A surface Ir atom (bonded to 9 Ir, and to Cl of the adsorbate; 1.2 Å below the adsorbate-free surface's top heavy atom; one of 2 alike) beside intact adsorbed MoCl5 on (2×2) phase of fcc-site O on Ir(111) at 1/4 ML coverage (θ = 0.98 nm⁻²) was studied in r2SCAN+rVV10 (remark: may be in another magnetic state; at best metastable, as a reacted form is lower; a bond of the surface opens), where its Ir-Ir bond length (min) equals 2.68 Å, its maximum bond distance r_max(Ir–Ir) equals 2.75 Å and its length of the Ir-Cl bond to the adsorbed species equals 2.36 Å.